Simulation summary

## cubic Ba2O6SnTi (Fm-3m), Va_Ba^{0} center, calculated in a cell of 30 atoms
PBEsol results
average displacement of first-nearest-neighbor atoms away from the defect site: 0.046 Å
largest host-atom relaxation distance: 0.092 Å